DFT results

Task: estimate the r2SCAN+D4 result for Cs2SI4 (I4/mmm).
Answer: lowest optical phonon at the zone centre (negative if imaginary) 13.26 cm⁻¹, mean electronic relative permittivity 3.737 and long-wavelength refractive index (mean over directions) 1.933